Simulation summary

Pd12Sn3As (P4/mmm); DFT (r2SCAN); distance between the nearest palladium and arsenic atoms: 2.77 Å; shortest Pd–Pd bond length: 2.77 Å; distance between the nearest palladium and tin atoms: 2.81 Å
triclinic C$_6$H$_3$N$_2$SBr (P-1); r2SCAN+rVV10; distance between the nearest carbon and hydrogen atoms: 1.08 Å; distance between the nearest carbon and nitrogen atoms: 1.34 Å; shortest C–C bond length: 1.37 Å; distance between the nearest nitrogen and sulfur atoms: 1.61 Å; distance between the nearest carbon and bromine atoms: 1.89 Å
cubic calcium yttrium boride CaYB$_{12}$ (Fm-3m); DFT (r2SCAN); shortest B–B bond length: 1.64 Å; distance between the nearest calcium and boron atoms: 3.02 Å; distance between the nearest yttrium and boron atoms: 3.02 Å
monoclinic strontium tantalum nickel sulfide Sr$_2$TaNiS$_5$ (P2$_1$); DFT (r2SCAN); distance between the nearest nickel and sulfur atoms: 2.19 Å; distance between the nearest tantalum and sulfur atoms: 2.37 Å; distance between the nearest strontium and sulfur atoms: 2.89 Å